{"compound": "wurtzite BeO", "system": "diffusion of Be-site Cu via Be vacancies, path: the lowest for long-range travel within one plane, charge -2", "method": "r2SCAN", "remark": "not checked against measurements", "migration barrier [eV]": 1.98}
{"compound": "SiOCH, modeled as methylated amorphous SiO2 with 2.8 Si-CH3 and 1.4 OH per nm²", "system": "reaction [C2H3O2]* + RuCp2 → C5H5* + [C2H3O2]Ru(C5H5) (RuCp2 = bis(cyclopentadienyl)ruthenium) at a full inhibitor layer of acetic acid (bound by AcOH + OH* → C2H3O2* + H2O; 0.7 per nm²), supercell area of 1.45 nm²", "method": "rev-vdW-DF2//r²SCAN+rVV10", "remark": "not checked against measurements; one patch of a glass that a learned potential made; the slab may have a lower form", "reaction energy from the separated reactants to the separated products [eV]": 2.68}
{"compound": "P substituting for Ni at the Σ3 (112)[1-10] symmetric tilt grain boundary in CsCl-type NiAl", "system": "substituting for Ni 2.4 Å from the boundary plane, one solute atom per 0.80 nm²", "method": "r2SCAN", "remark": "not checked against measurements", "segregation energy E_seg (zero: solute substituting in bulk NiAl, negative: bound) [eV]": -0.02}
{"compound": "the reaction BBB* → B2* + B* on Ru(10-15)", "method": "rev-vdW-DF2", "remark": "not checked against measurements", "reaction energy for separately adsorbed reactants and products [eV]": 0.14}
{"compound": "second reaction intermediate (IM2) in the aqueous-phase In–P scission of the InP model cluster InCl2(H2O)-PH2 by H3PO4", "system": "3 further explicit waters, etchant at 1 mol/L, a path on which the metal first binds the new group; at this point: with the bond whole and a new group other than water on the metal", "method": "B3LYP-D4/C-PCM", "In–P_LG distance (LG: leaving group) [angstrom]": 2.677}
{"compound": "(11-24) twin–matrix interface in WC-type WC", "method": "PBEsol", "remark": "not checked against measurements; a lower structure may exist", "grain-boundary energy, γGB [J/m²]": 3.636}
{"compound": "SiCl4 on β-Si3N4(10-10) with surface coverages of 4.5 NH2/nm² and 4.5 NH/nm²", "system": "non-dissociative adsorption, θ = 0.76 nm⁻²", "method": "r²SCAN+rVV10", "shortest Si_ads–N_surf bond distance [angstrom]": 1.93, "largest Si-Cl bond length change upon adsorption [angstrom]": 0.253}
{"compound": "InGaZnO4 with an amorphous structure", "system": "O atom (bonded to 1 In, 1 Ga and 2 Zn at 1.83 to 2.28 Å), defect-free, melt-quenched sample 2", "method": "r2SCAN", "remark": "such values missed their lab check; a learned potential made the glass", "¹⁷O QCC (C_Q) [MHz]": 2.06, "η (EFG)": 0.32}